Simulation summary

Task: estimate the hybrid DFT (HSE06) result for W-substitutional Mg in freestanding ML 2H-WS<sub>2</sub> (remark: a charge is only barely stable; such values missed their lab check).
Answer: E(2−/−) - E<sub>VBM</sub> 2.28 eV, E<sub>CBM</sub> - E(2−/−) 0.09 eV and position of the -1/-2 defect transition level relative to E<sub>vac</sub> -3.84 eV

Q: What does DFT (PBEsol) give for the polar Pca2₁ phase of HfO<sub>2</sub> with 6.25 cat.% Y and compensating vacancies on 1.56% of O sites (coherently strained (111) film, +3% biaxial, disorder represented by one Hf<sub>30</sub>Y<sub>2</sub>O<sub>63</sub> quasirandom cell, single ferroelectric domain, 1-axis long, 3-axis parallel to the fluorite-referenced polarization) (remark: not checked against measurements; functionals disagree widely)?
A: The d<sub>33</sub>,f along the film normal is 1.44 pm/V.

Q: What does r2SCAN+rVV10 give for the reaction Al* + 3 F* + 2 Hacnac(g) → Al vacancy + AlF(acnac)2(g) + 2 HF(g) (acnac = 4-iminopent-2-en-2-olate) at a top Al atom (originally bonded to 3 O and 3 F) on fluorinated alpha-Al<sub>2</sub>O<sub>3</sub>(0001), 15.3 F/nm² (lateral cell area of 1.37 nm²) (remark: this method missed its lab check on which materials etch)?
A: The total reaction energy per atom removed is 3.96 eV.

Task: estimate the DFT (PBEsol) result for a 2-atom Ir cluster on α-cristobalite SiO2(101) with 4.9 F per nm² (lowest form found, unreacted with the surface) (remark: the same calculation in r2SCAN+rVV10 missed its lab check; an atom lies within the surface; rests on an intact structure that is metastable against reacting with the surface).
Answer: island binding energy per atom with respect to well-separated adatoms (> 0 if bound) 1.54 eV and adatom detachment energy (one atom, final state an isolated adatom) 3.07 eV